DFT results

[PBEsol ΔSCF on r2SCAN+rVV10 geometries] hydroxylated m-HfO2(-111) slab with 2.3 singly coordinated and 2.3 bridge-bonded OH groups per nm² of surface, surface Hf atom (bonded to 6 O, and to O of the adsorbate; 1.8 Å below the adsorbate-free surface's top heavy atom) beside intact adsorbed BuOH, surface coverage 0.76 nm⁻² (remark: its lab check passed, but had no case like this; less sure for a transition metal in a compound): XPS chemical shift of Hf 4f7/2 from the substrate component = 0.14 eV